DFT results

Ca5LaPd6 (space group Cmmm) by r²SCAN (remark: metallic, and in good metals electrons carry most of the heat) -> bulk/shear modulus ratio 2.50, compressional wave velocity 3.93 km s⁻¹, shear wave velocity 2.01 km s⁻¹, average speed of sound 2.25 km s⁻¹, Debye temperature 238 K, κ_min 0.56 W/(m K)